Simulation summary

## GaAs0.5Sb0.5/AlAs on In0.48Ga0.52As(001)
HSE06+SOC results
electron barrier from the first layer into the second: 0.0632 eV
hole barrier from the first layer into the second: 0.851 eV
computed first layer's gap: 0.764 eV
computed second layer's gap: 1.68 eV

## P42/mnm MgF2(110) on P3121 GeO2(10-10), fit 3
r²SCAN+rVV10 with HSE06 band edges results
valence offset (film less substrate): -1.28 eV
conduction offset (film less substrate): 2.92 eV

## film of CaTe(100) on CaMg2As2(0001)
r²SCAN+rVV10 results
work of separation: 0.486 J/m²
shortest distance across: 2.94 Å
interface dipole: 0.0367 eV

## film of Ir4Si5(001) on MgBr2(0001)
r²SCAN+rVV10 results
shortest distance across: 3.14 Å
interface dipole: 0.659 eV

## CaCO3(10-14)/Y6WO12(10-11) heterojunction
r²SCAN+rVV10 with HSE06 band edges results
valence offset (film less substrate): -0.238 eV
conduction offset (film less substrate): 2.48 eV

## hexagonal ZrO (P-62m)
r2SCAN results
net moment: 0.00 μB per atom

## CdCl2(0001)/hexagonal MoS2(0001) heterojunction
r²SCAN+rVV10 with HSE06 band edges results
valence offset (film less substrate): -3.12 eV
conduction offset (film less substrate): 0.295 eV

## ZnSe(100)/SrS2(112) heterojunction
r²SCAN+rVV10 with HSE06 band edges results
valence offset (film less substrate): -0.346 eV
conduction offset (film less substrate): -0.380 eV

## Hf(0001) on MgO(001)
r²SCAN+rVV10 results
spacing: 2.57 Å

## hexagonal Ta2Si (#189)
r2SCAN results
density: 13.34 g/cm³
energy above competing phases: 142 meV/atom
cohesive energy: 7.33 eV/atom
states at Fermi level: 0.96 per eV per atom
lab value: Ta2Si (I4/mcm): density 13.54 g/cm³ (X-ray)

## film of Cu2GeTe3(010) on P2O5(100)
r²SCAN+rVV10 results
shortest distance across: 2.99 Å
interface dipole: -0.0275 eV

## Ni(001) on ZrSiO4(101)
r²SCAN+rVV10 results
remark: this method failed a lab check: a work of adhesion's change between two substrates
work of separation: 1.53 J/m²
work of adhesion (at most twice the metal's surface energy): 1.53 J/m²
contact angle: 118 degrees

## KTaO3(100) contacted by Ag(100)
r²SCAN+rVV10 with HSE06 band edges results
remark: this method failed a lab check: a barrier's change between two metals on one substrate
electron barrier: 0.302 eV
hole barrier: 3.13 eV

## film of LuS(100) on AlGaN2(010) [wurtzite (10-10)], lattice match 4
r²SCAN+rVV10 results
shortest distance across: 2.15 Å
interface dipole: -1.44 eV

## cubic MgZr3N (#221)
r2SCAN results
net moment: 0.00 μB per atom

## CaF2(110)/monoclinic Al2O3(100) heterojunction
r²SCAN+rVV10 with HSE06 band edges results
valence offset (film less substrate): -2.63 eV
conduction offset (film less substrate): 0.223 eV

## P4/mmm TiAlN2(001) [rock salt (100)] on R-3c GaF3(11-20)
r²SCAN+rVV10 with HSE06 band edges results
remark: this method failed a lab check: a barrier's change between two metals on one substrate
electron barrier: 0.394 eV
hole barrier: 7.37 eV

## ThO2(111)/La2Si2O7(001) heterojunction
r²SCAN+rVV10 with HSE06 band edges results
valence offset (film less substrate): 0.706 eV
conduction offset (film less substrate): -0.211 eV

## Pna21 ZnCl2(100) on Pna21 ZnSiN2(100), fit 2
r²SCAN+rVV10 results
work of separation: 1.28 J/m²
shortest distance across: 1.87 Å
interface dipole: -0.700 eV

## 4H-SiC–Al0.6Zr0.4O1.03N0.44 interface
r²SCAN with hybrid band edges results
remark: a learned potential made the glass
hole barrier: 1.36 eV

## film of rhombohedral Al2O3(01-12) on LiRhO2(0001)
r²SCAN+rVV10 results
work of separation: 1.14 J/m²
shortest distance across: 1.79 Å
interface dipole: 2.56 eV

## film of Mg2Si(111) on CaGeN2(001)
r²SCAN+rVV10 results
work of separation: 1.56 J/m²
shortest distance across: 1.85 Å
interface dipole: 0.138 eV

## Im-3m W(110) on Pm-3m ScPt3(110)
r²SCAN+rVV10 results
work of separation: 5.26 J/m²
shortest distance across: 2.55 Å
contact potential: -0.0253 eV

## ZrSi2 in contact with SiGe(100)
r²SCAN with HSE06 band edges results
electron barrier: 0.644 eV
hole barrier: 0.391 eV

## NaBr(100)/AuI(001) heterojunction
r²SCAN+rVV10 with HSE06 band edges results
valence offset (film less substrate): -1.66 eV
conduction offset (film less substrate): 1.57 eV

## film of InBr(010) on Rb2CaH4(001)
r²SCAN+rVV10 results
work of separation: 0.301 J/m²
shortest distance across: 2.74 Å
interface dipole: 1.16 eV

## 2D heterostructure In2Se3-oct/HgI2
r²SCAN+rVV10 with HSE06 band edges results
remark: this method failed a lab check: barrier for holes
hole barrier from the lower sheet into the upper: 0.401 eV

## rhombohedral CsScHf3Zr8N16 (#166), partner: Cu(001)
r2SCAN results
work of adhesion to Cu(001) by r2SCAN: 0.03 J/m²
wetting ratio with Cu(001) by r2SCAN: 0.01
energy of the interface with Cu(001) by r2SCAN: 1.89 J/m²

## AlGaAs (6.25% Al)/InAlP (18.75% In) interface on GaAs(001)
HSE06+SOC results
electron barrier from the first layer into the second: -0.171 eV
hole barrier from the first layer into the second: 0.836 eV
computed first layer's gap: 1.37 eV
computed second layer's gap: 2.04 eV

## cubic Zr2OsZn (#225)
r2SCAN results
volume: 18.0 Å³ per atom

## Y3TaO7(110)/LaVO4(001) heterojunction
r²SCAN+rVV10 with HSE06 band edges results
valence offset (film less substrate): 0.544 eV
conduction offset (film less substrate): 0.491 eV

## film of KBr(100) on LaOBr(001)
r²SCAN+rVV10 results
work of separation: 0.161 J/m²
shortest distance across: 3.45 Å
interface dipole: 0.0558 eV